Simulation summary

[PBEsol] Pt2ZrHfLa2(001) surface [Ibam], 4.7 Å film: work function φ = 2.87 eV
[PBEsol] CoZrC(10-10) surface [P-62m], 10.3 Å film: work function φ = 3.09 eV
[r2SCAN+D3(BJ)-ATM] Ru2CsAs2(101) surface [I4/mmm], 11.6 Å film: work function φ = 3.92 eV
[rVV10] InAgAuPd(100) surface [I-4m2], 10.4 Å film: work function φ = 4.66 eV